Computed values

tetragonal Ca2Ir3P4Rh (P-4m2) by r²SCAN -> elastic stiffness constant C11 230 GPa, elastic stiffness constant C12 140 GPa, elastic stiffness constant C13 127 GPa, elastic stiffness constant C33 277 GPa, elastic stiffness constant C44 69.1 GPa, elastic stiffness constant C66 70.9 GPa
rhombohedral B7Co3IO13 (R3c) by r2SCAN+U -> elastic stiffness constant C11 298 GPa, elastic stiffness constant C12 83.6 GPa, elastic stiffness constant C13 89.7 GPa, elastic stiffness constant C33 273 GPa, elastic stiffness constant C44 95.0 GPa, elastic stiffness constant C14 -11.2 GPa
rhombohedral GeSb6Te10 (R-3m) by r2SCAN+rVV10 -> elastic stiffness constant C11 80.8 GPa, elastic stiffness constant C12 19.1 GPa, elastic stiffness constant C13 19.8 GPa, elastic stiffness constant C33 36.8 GPa, elastic stiffness constant C44 22.7 GPa, elastic stiffness constant C14 -11.4 GPa
MgCu2Au2 (C2/m) by r²SCAN -> elastic stiffness constant C46 -2.0 GPa